Calculated properties

compound, space group, system, observed, functional, remark, result
Mn3PtN, "P-4m2, no. 115", -, -, r²SCAN, doubtful: the cell isn't fully relaxed, DOS near EF (about ±0.4 eV) 0.422 states/eV per atom; spin polarization near EF 0.09 %; maximum atom-resolved spin moment 3.463 Bohr magnetons
FePt3, "P4/mmm, no. 123", "iron-site manganese, 1-in-8 replacement", -, HISS, -, DOS near EF (about ±0.4 eV) 0.339 states/eV per atom; spin polarization near EF -10.74 %; total magnetization of the cell 5.897 Bohr magnetons; maximum atom-resolved spin moment 4.560 Bohr magnetons
V3Mo, "Fm-3m, no. 225", "neutral molybdenum monovacancy, 32 atoms/cell", -, GGA-PBEsol, -, DOS near EF (about ±0.4 eV) 1.368 states/eV per atom
AuSn3Sb2, "I4/mmm, no. 139", "tin-site magnesium (next to 4 Au and 2 Sb), 1-in-15 replacement", -, r²SCAN, -, DOS near EF (about ±0.4 eV) 0.429 states/eV per atom
MgCd2Sn2Se5, "Cm, no. 8", "neutral tin monovacancy (site 2 of 2), 30 atoms/cell", -, vdW-DF, -, DOS near EF (about ±0.4 eV) 0.246 states/eV per atom
Ca3Pt7Al2, "C2/m, no. 12", -, -, GGA-PBEsol, -, DOS near EF (about ±0.4 eV) 0.439 states/eV per atom
Nb2GaC MAX phase, -, "carbon-site nitrogen, 1-in-8 replacement", -, GGA-PBEsol, -, DOS near EF (about ±0.4 eV) 0.405 states/eV per atom
La2Ni2GeSi, "P4mm, no. 99", "silicon-site gallium, 1-in-4 replacement", -, optB88-vdW, -, DOS near EF (about ±0.4 eV) 0.799 states/eV per atom
Sc6SnPbS, "P3m1, no. 156", -, -, SOGGA, -, DOS near EF (about ±0.4 eV) 1.076 states/eV per atom; ΔE_mix vs. P-3m1 Sc6Sn2S and P-3m1 Sc6Pb2S 0.624 meV per atom
BaPtPd2Ga4, "R-3m, no. 166", "neutral palladium on the gallium site (4-fold site), 32 atoms/cell", -, r²SCAN, -, DOS near EF (about ±0.4 eV) 0.354 states/eV per atom
Y4Ag3Ga, "R-3m, no. 166", "neutral silver on the yttrium site (next to 5 Ag and 3 Ga), 32 atoms/cell", -, DFT-LDA, -, DOS near EF (about ±0.4 eV) 0.809 states/eV per atom
Sr6Ru3O14, "P3, no. 143", "ruthenium-site iridium (site 2 of 3), 1-in-6 replacement", -, BLYP, not the ground state, DOS near EF (about ±0.4 eV) 0.381 states/eV per atom; spin polarization near EF -13.89 %; total magnetization of the cell 10.64 Bohr magnetons; maximum atom-resolved spin moment 1.762 Bohr magnetons
Hf2TiMo3N6, "P1, no. 1", "neutral titanium on the molybdenum site (site 2 of 3), 36 atoms/cell", -, GGA-PBEsol, -, DOS near EF (about ±0.4 eV) 0.312 states/eV per atom
Ti4Co7Ge6, "Im-3m, no. 229", "germanium-site iridium, 1-in-12 replacement", -, GGA-PBEsol, -, DOS near EF (about ±0.4 eV) 0.664 states/eV per atom
Zr5Ge3N, P63/mcm, "neutral N vacancy, 36-atom cell", -, HISS, -, DOS near EF (about ±0.4 eV) 0.356 states/eV per atom
Sn3Si7, "Imm2, no. 44", -, -, GGA-PBEsol, doubtful: it relaxed to a cell whose proportions differ from the given one's by over 8%, DOS near EF (about ±0.4 eV) 0.129 states/eV per atom
VW2Si6, I4/mmm, "Ta substituting for V, 1 in 4", -, GGA-PBEsol, -, DOS near EF (about ±0.4 eV) 0.243 states/eV per atom
CaLa2Zn3, "P4/mmm, no. 123", -, -, HISS, -, DOS near EF (about ±0.4 eV) 0.627 states/eV per atom
MnCo3B2, "Fmm2, no. 42", -, -, r²SCAN, -, DOS near EF (about ±0.4 eV) 0.555 states/eV per atom; spin polarization near EF -20.57 %; maximum atom-resolved spin moment 3.001 Bohr magnetons
MnSn2SbO8, "Cmmm, no. 65", "neutral antimony on the tin site, 24 atoms/cell", -, GGA-PBEsol, -, DOS near EF (about ±0.4 eV) 0.163 states/eV per atom; spin polarization near EF 79.78 %; total magnetization of the cell 8.762 Bohr magnetons; maximum atom-resolved spin moment 3.671 Bohr magnetons
Ta2ReS5Se, "Cm, no. 8", "neutral native sulfur interstitial, 36 atoms/cell", -, OFR2, -, DOS near EF (about ±0.4 eV) 0.294 states/eV per atom
TiTaNb, P3m1, "W substituting for Ti, 1 in 9", -, HSE, -, DOS near EF (about ±0.4 eV) 1.059 states/eV per atom
Ti3Ge2, P4/mbm, -, -, r²SCAN, -, DOS near EF (about ±0.4 eV) 0.755 states/eV per atom
TiRh5, "Cmmm, no. 65", -, -, HSE, -, DOS near EF (about ±0.4 eV) 0.692 states/eV per atom
Pd16TaIn15, "Fm-3m, no. 225", -, -, HSE, -, DOS near EF (about ±0.4 eV) 0.348 states/eV per atom
TiCo4Cu, "F-43m, no. 216", -, -, DFT-LDA, -, DOS near EF (about ±0.4 eV) 1.340 states/eV per atom; spin polarization near EF -48.78 %; maximum atom-resolved spin moment 1.053 Bohr magnetons
Ni2AuIn, P4/mmm, "neutral In-on-Au antisite, 32-atom cell", -, GGA-PBEsol, "doubtful: the average over energy may be far from the value at the Fermi level itself, and can even change the other way", DOS near EF (about ±0.4 eV) 0.450 states/eV per atom
MnAl, "P4/mmm, no. 123", -, "MnAl (τ, P4/mmm): ordered moment 1.94 μB (for Mn)", HSE, -, DOS near EF (about ±0.4 eV) 0.381 states/eV per atom; spin polarization near EF -44.03 %; maximum atom-resolved spin moment 3.886 Bohr magnetons
LaAu5, "P6/mmm, no. 191", "gold-site zinc (6-fold site), with 6.67% zinc", -, GGA-PBEsol, -, DOS near EF (about ±0.4 eV) 0.574 states/eV per atom
TiAl, "Pmma, no. 51", "titanium-site molybdenum (next to 6 Al and 6 Ti), 1-in-16 replacement", -, r2SCAN+rVV10, -, DOS near EF (about ±0.4 eV) 0.885 states/eV per atom
LaPtInGa2, P4/nmm, "neutral La vacancy, 30-atom cell", -, GGA-PBEsol, -, DOS near EF (about ±0.4 eV) 0.495 states/eV per atom
Ti3NbGe5Si3, "P2, no. 3", "neutral germanium monovacancy (next to 8 Ge, 2 Nb, 1 Si and 3 Ti), 36 atoms/cell", -, DFT-LDA, -, DOS near EF (about ±0.4 eV) 0.431 states/eV per atom